clean Cu(111) surface, trihydrido(trimethylamine)aluminium adsorbed on a full inhibitor layer of aniline (bound by aniline → C6H6N* + ½ H2; 5.4 per nm²), 10 Pa gas pressure, 1.48 nm² cell by transition-state theory on r2SCAN+rVV10 (remark: not checked against measurements; with estimated vibrations) => log10 of the equilibrium site occupancy (fraction of sites) by the intact molecule at 250 °C, neglecting reactions -10.2